Calculated properties

Crystal & Space group & Case & Functional & Remark & Result \\
\hline
gas-phase reaction CH3NHCH2CH2N(CH3)CH3 → CH3NHCHCH2 + HN(CH3)2 & - & - & ωB97M-V//PBE0-D3(BJ) & not checked against measurements & ΔH_298K of reaction 45.5 kJ mol⁻¹ \\
4H-SiC(000-1) with single-bilayer steps and hydrogen passivation everywhere but the reaction site & - & reaction SiCl3CH3(g) → SiCl2CH3* + Cl* (dissociative adsorption) at two neighbouring atoms of a step's edge (bare Si and bare Si), surface cell area 2.62 nm² & RPBE//r²SCAN+rVV10 & r2SCAN+rVV10 missed its lab check on barriers; a barrierless path may exist; a higher saddle may lie on the way; a spin crossing wasn't calculated & reverse barrier 2.25 eV \\
Ti(NH2)I3(a) → TiI3(a) + NH2(a), TiN(100), N/Ti termination & - & - & r²SCAN+rVV10//rev-vdW-DF2 & this method puts whole depositions too far uphill & reaction energy E_rxn, non-interacting separate adsorbates 1.45 eV \\
substitutional Ge on the Sn site in freestanding 1T-SnSe2 monolayer & - & - & hybrid DFT (HSE06) & depends on the cell's size; such values missed their lab check & (0/-1) defect level above the top of the valence band 1.66 eV; (0/-1) defect level below the bottom of the conduction band -0.14 eV; (0/-1) transition level referenced to vacuum -4.92 eV \\
amorphous SiO2 surface with an OH density of 4.1 nm⁻² & - & reaction [C2H3O2]* + MoO2Cl2 → Cl* + [C2H3O2]MoO2Cl at a full inhibitor layer of acetic acid (bound by AcOH + OH* → C2H3O2* + H2O; 3.4 per nm²), A = 1.45 nm², P = 10 Pa & transition-state theory on ωB97M-V//r²SCAN+rVV10 & not checked against measurements; a higher saddle may lie on the way; an unconfirmed saddle; one patch of a glass that a learned potential made; the by-product is still bonded; the slab has a lower form; with estimated vibrations & log₁₀ of the net reaction rate per surface site (s⁻¹) at 250 °C, side reactions ignored -7.9; log₁₀ of the net reaction rate per surface site (s⁻¹) at 400 °C, side reactions ignored -6.3; log₁₀ of the net reaction rate per surface site (s⁻¹) at 550 °C, side reactions ignored -5.2 \\
Si-substituted ZrO2 with the tetragonal P42/nmc structure and an Si cation fraction of 6.25% & - & film constrained in plane to the (001) net of the polar phase, biaxially strained by -2%, own lowest-energy orientation, alloy modeled by one Zr30Si2O64 SQS & DFT-LDA & not checked against measurements & calculated energy band gap (counting any defect levels) 4.1 eV \\
adsorbate-free Si(100) with buckled Si-Si dimers in a p(2×2) arrangement & - & Cl atom (bonded to Si of the surface) of the adsorbed product of the step HfCl4 → HfCl3* + Cl*, adsorbate coverage of 0.85 per nm² & r²SCAN on r²SCAN+rVV10 geometries & the product may have lower forms & Bader atomic charge q(Cl) in the electronic ground state -0.76 e; q_Bader(Cl) with the core hole (hole charge included) -0.03 e; adsorbate's uptake of Bader electrons in response to core ionisation (overstates the charge transfer) 0.19 \\
solid Co(C15H21Si) (C15H21Si has SMILES CC1=C(C)C(C[Si](C)(C)c2ccc[cH-]2)=C1C) & - & molecular crystal, sp. gr. P-1, Z(primitive) = 4 & rev-vdW-DF2 & - & mass per unit volume 1.343 g cm⁻³ \\
MoHCp(CO)3 adsorbed on Mo(110) & - & - & detailed balance with unit sticking on r²SCAN+rVV10//rev-vdW-DF2 & the same calculation in rev-vdW-DF2 missed its lab check on binding energies; some starts fell apart, so it may be short-lived & lg(k_des/s⁻¹) at T = 200 °C -43.4; lg(k_des/s⁻¹) at T = 300 °C -32.2; lg(k_des/s⁻¹) at T = 400 °C -24.4 \\
HCN on the mixed cobalt/silicon-terminated CoSi (100) surface & - & - & optB88-vdW//rev-vdW-DF2 & the same calculation in rev-vdW-DF2 missed its lab check & adsorbate binding energy (negative = attractive) -1.21 eV; formation energy (gas-phase references: CH4, NH3, H2) 1.89 eV \\
Al(CH3)2Cp adsorbed on Al/Ir-terminated IrAl(110) & - & - & rev-vdW-DF2 & this method missed its lab check & formation energy (against Al(CH3)2Cp(g)) -3.07 eV; E_form (ref. Al(s), CH4(g), H2(g)) 3.97 eV \\
clean Ru(0001) & - & reaction [CH3S]* + Ru(tmm)(CO)3 → [CH3S]Ru(tmm)(CO)2* + CO (Ru(tmm)(CO)3 = tricarbonyl(trimethylenemethane)ruthenium) at a full inhibitor layer of methanethiol (bound by MeSH → CH3S* + ½ H2; 6.3 per nm²), less one molecule per cell,, 1.57 nm² surface unit cell & rev-vdW-DF2//r²SCAN+rVV10 & not checked against measurements; a spectator ligand has slipped on or left its metal; from a constrained structure, not a true saddle & ETS relative to the separated reactants 0.09 eV; transition-state energy relative to the adsorbed state 0.57 eV \\
gaseous SiMeF3 & - & name: trifluoro(methyl)silane & B2GP-PLYP-D3(BJ)//ωB97X-D3(BJ) & the ion is at best metastable & adiabatic electron affinity -1.00 eV \\
monoclinic ZrO2 & P21/c & vacancy of O, charge -1, spin 1/2, on the O site with 4 Zr at a mean 2.21 Å, about C1 symmetry, nucleus: Zr with 6 O at 2.10 to 2.29 Å, with the most spin & PBEsol on HSE06 geometries & not checked against measurements & e²qQ/h (⁹¹Zr) -26.6 MHz \\
gaseous Sn(OH) & - & name: hydroxotin & ωB97M-V without VV10//ωB97X-D3(BJ) & not checked against measurements & average static electronic dipole polarizability 8.10 Å3 \\
a-GaF3 & - & reaction GaCl* + F* + SiCl4(g) → GaCl2* + SiFCl3(g) at a top Ga atom (originally bonded to 5 F), surface unit cell of 1.39 nm² & r²SCAN+rVV10 & not checked against measurements; a state may be metastable; one site of one small amorphous model & energy change on ligand uptake -0.66 eV \\